Computed values

Compound	Symmetry	Case	Theory	Remark	Result
OSe$_2$VY	C2/m	$\mathrm{La_{Y}}$, 1 in every 6 substituted	DFT (PBEsol)	-	electronic density of states near the Fermi level (within about 0.4 eV) 0.571 states/eV per atom; spin polarisation in the vicinity of the Fermi level 91.31 %; total spin moment m$_s$ of the cell 12.12 μ_B; largest local spin magnetic moment μ$_{spin}$ 1.875 μ_B
HfNb$_2$MoC$_4$ (hafnium niobium molybdenum carbide)	C2/m	-	BEEF-vdW	doubtful: it includes the strain energy of another functional's geometry	heat of formation -0.53 eV per atom